DFT results

a-Si3N4 with 4.3 NH2 sites and 4.3 NH sites per nm² of surface, surface N atom (bonded to 3 Si, and to C of the adsorbate; 1.4 Å below the adsorbate-free surface's top heavy atom) beside intact adsorbed butanal, surface coverage 0.86 nm⁻² by r²SCAN ΔSCF on r²SCAN+rVV10 geometries (remark: its lab check passed, but had no case like this; one small patch, and a learned potential made the glass; the surface is metastable, as it has a lower form; at best metastable, as a reacted form is lower) -> core-level N 1s binding energy (from the vacuum level of the adsorbate-free surface, calibrated to one measured line) 402.66 eV, core-level N 1s binding-energy shift (relative to the substrate's own line) 1.64 eV, initial-state part of the N 1s shift (relative to the substrate's own line) 1.83 eV, final-state (screening) part of the N 1s shift (relative to the substrate's own line) -0.19 eV